Calculated properties

[CCSD(T)//ωB97X-D3(BJ)] dissociative attachment process e + ScBr2(NH2) → Br + ScBr(NH2)⁻ in the gas phase (remark: not checked against measurements; spin-contaminated): thermodynamic threshold (T = 0 K) = 3.55 eV
[RPBE//r2SCAN+rVV10] F-substituted hydroxylated β-Ga2O3(010) (5.8 OH/nm² replaced, out of 5.8 terminal and 5.8 bridging OH/nm²), reaction OH(surface) + HF(g) → F(surface) + H2O(g), 1.37 nm² slab cell (remark: not checked against measurements): mean energy of reaction for building up this coverage from zero = -0.37 eV, average ΔE of reaction over the coverage range from 2.9 per nm² to the present coverage = -0.26 eV
[PBE0-D3(BJ)/SMD//B3LYP-D4] the aqueous cleavage of the Ge-O bond of Ge(OH)3-OGe(OH)3 (a cluster model of GeO2) by H2PO4⁻, 3 further explicit waters, etchant at 1 mol/L, associative path (remark: this method missed its lab check; the change with temperature is unreliable): log10 k (Eyring, per bond, k in s⁻¹, 80 °C, 1 M etchant) = 6.3, log10 k (Eyring, per bond, k in s⁻¹, 160 °C, 1 M etchant) = 6.5
[HSE06 on r2SCAN+rVV10 geometries] a free-standing (001) film of 3 cation layers cut from polar orthorhombic (Pca21) Hf0.5Zr0.5O2, polar axis c, Hf and Zr in alternate planes, with 1 × (F⁻ added on the positive face and O replaced by F on the negative face) per 26 Å² cell (remark: not checked against measurements; the k-mesh can miss a band edge): ionization potential of the positively poled surface = 6.77 eV, ionisation energy I of the surface with negative bound charge = 8.15 eV, electron affinity of the positive polar surface = 2.10 eV, electron affinity of the negative polar surface = 3.48 eV, calculated VBM–CBM gap (counting any surface states) = 4.67 eV
[r2SCAN+rVV10] short-circuited TiN(111)/wz-AlN(0001)/TiN(111) heterostructure with each electrode terminated by its N plane, 8 cation layers thick, TiN (NaCl structure) strained to the film's in-plane lattice, single-domain state, abrupt interfaces, layer 1 on the negative bound-charge side (remark: not checked against measurements; an electrode reconstructed): polar cation–anion offset (out of plane, cation plane no. 7) = 0.59 angstrom, polar cation–anion offset (out of plane, cation plane no. 8) = 0.59 angstrom
[one-shot HSE06 on r2SCAN+rVV10 orbitals and geometries] free-standing (100) slab of monoclinic (P21/c) HfO2 with 6 cation layers, O → 2 F substitution, 2 per 27 Å² on each side (remark: this method missed its lab check; the k-mesh can miss a band edge): mean bulk-based ionization potential (IP) of the top and bottom surfaces = 8.29 eV
[RPBE ΔSCF on r2SCAN+rVV10 geometries] Ir(111) surface with a 1/4 ML (2×2) oxygen overlayer in fcc hollow sites, C atom (in C9H15Pt; bonded to 3 H and Pt; 4.0 Å above the adsorbate-free surface's top heavy atom; one of 2 alike) of the adsorbed product of the step Pt(MeCp)Me3 → C9H15Pt* + H* (Pt(MeCp)Me3 dissociates at a C-H bond of the ring's methyl), adsorbed at an areal density of 0.98/nm² (remark: its lab check passed, but had no case like this; the product may have lower forms; a charge-transfer final state, so the main line may lie higher): C 1s XPS peak position on a Fermi-referenced binding-energy scale calibrated with one measured line = 283.99 eV
[rev-vdW-DF2] reaction CoCl* → Co* + Cl* on Si-terminated CoSi2(111) precovered with 2.7 Co per nm², slab cell with a surface area of 1.12 nm² (remark: this method missed its lab check on clean surfaces' barriers; the program warned about an electronic state): activation energy (E_a) relative to the adsorbed reactant state = 0.12 eV, activation energy of the reverse reaction from the separately adsorbed products = 0.05 eV, change in apparent activation energy relative to the clean surface, both measured from the gas phase = -0.21 eV
[r2SCAN ΔSCF on r2SCAN+rVV10 geometries] adsorbate-free Mo(110), C atom (in CO; bonded to O, and to 3 Mo of the surface; one of 2 alike) of the adsorbed product of the step Co(C5H5)(CO)* → Co(C5H5)* + CO* (earlier: CoCp(CO)2 dissociates at its bond to CO), adsorbed at an areal density of 0.89/nm² (remark: not checked against measurements; the product may have lower forms): shift in carbon 1s binding energy from that of carbon bonded to oxygen and cobalt in dicarbonyl(cyclopentadienyl)cobalt vapour, once the work function of the surface without the adsorbate is added = -3.68 eV, initial-state part of the C 1s shift (relative to C bonded to O and Co in gaseous CoCp(CO)2, after adding the adsorbate-free surface's work function) = -0.04 eV, final-state (screening) part of the C 1s shift (relative to C bonded to O and Co in gaseous CoCp(CO)2, after adding the adsorbate-free surface's work function) = -3.64 eV
[PBEsol ΔSCF on r2SCAN+rVV10 geometries] bare Co(0001), surface Co atom (bonded to 9 Co, and to Mo of the adsorbate; level with the adsorbate-free surface's top heavy atom) beside reacted Mo(CO)6 (split into C5MoO5 (on Co) and CO (on Co)), coverage 1.19 per nm² (remark: its lab check passed, but had no case like this; other products may be lower; about the mean of a spin-split line): ΔBE(Co 2p3/2) vs. the substrate peak = -0.11 eV
[CCSD(T)//ωB97X-D3(BJ)] gas-phase dissociative ionization e⁻ + BCl3(SMe2) → BCl3 + Me2S⁺ + 2 e⁻ (remark: not checked against measurements): thermodynamic threshold (T = 0 K) = 9.32 eV
[RPBE on r2SCAN+rVV10 geometries] a shorted capacitor of polar (Pca21) Hf0.5Zr0.5O2 (111) between Ru(0001) electrodes, 6 cation planes thick, ordered alloy, hcp Ru strained to fit the film, abrupt single-domain model, polarization counted from cubic fluorite, with 1/2 O removed for each outermost cation at its top interface, polarized away from the top interface (remark: not checked against measurements; includes any change in the interface's reconstruction): formation energy of the O-deficient interface from the stoichiometric one, referenced to O2 at 0 K without correction = 3.31 eV per O removed
[HSE06 hybrid DFT] InGaZnO4 (space group P2/m), missing indium atom, cation-ordered supercell, global-minimum configuration found per charge state (remark: not checked against measurements): V_rel (q = -2, E_F = VBM) = 1.9 Å^3, relaxation volume at charge -2, Fermi level at the bottom of the conduction band = -5.5 Å^3
[r2SCAN on r2SCAN+rVV10 geometries] substitutional Al on the Hf site with a paired O vacancy at the 180° domain boundary on the (100) plane in polar Pca2₁ Hf0.5Zr0.5O2, charge state +1, 3-fold O site, defect positions (0, 0, 0) and (0.25, -0.25, -0.25) in the cell of the nonpolar parent phase, alternating cation layers along c, tetragonal pattern and polar-layer registry preserved, 1 defect/51 Å² of wall, O atoms stay in their cation tetrahedra as the wall advances (remark: not checked against measurements; the wall slides freely from some places; the fixed cell favours places midway through a step; depends on the cell's width; uncorrected for its images' field, which can attract the wall): overall barrier to wall passage through the defect, lower-barrier direction = 0.685 eV, E_a for domain-wall motion past the defect (overall, hard direction) = 1.192 eV
[scalar-relativistic r2SCAN] a free neutral C atom, lowest spin-unrestricted state found: net number of unpaired spins = 2, highest occupied orbital energy = -6.57 eV
[HSE06 (relaxed in HSE06) + transition-state theory with r2SCAN prefactors] interstitial H in amorphous In-Ga-O with an In/Ga atomic ratio of 2/1, average of all samples (remark: a learned potential made the glass; the activation energy is too high, to judge by measurements): log10 of the defect diffusivity in cm²/s, charge +1, 100 °C = -18.8, log10 of the defect diffusivity in cm²/s, charge +1, 200 °C = -15.1, log10 of the defect diffusivity in cm²/s, charge +1, 300 °C = -12.7, log10 of the defect diffusivity in cm²/s, charge +1, 400 °C = -11.0